Calculated properties

crystal	symmetry	case	theory	result
WMoSe4	-	sheet, +2% biaxial strain in its plane	PBEsol	electron affinity 3.96 eV
hexagonal NbMoN2	P-6	-	rSCAN	density of states within about 0.4 eV of the Fermi level 0.453 states/eV per atom